DFT results

HSE06 run on BaTa2O6 (P-31m), +3% equibiaxial strain in (11-20) finished: theoretical band gap = 5.86 eV [measured: unstrained BaTa2O6 (orthorhombic): band gap 4.1 eV]
PBEsol run on RbYLuF7 (Amm2) finished: theoretical band gap = 6.25 eV
r2SCAN run on CdZnGeO4 (Imma), keeping the CdZnSnO4 lattice finished: theoretical band gap = 0.81 eV
HISS run on Ru2Ge (P-62m) finished: theoretical band gap = 0.00 eV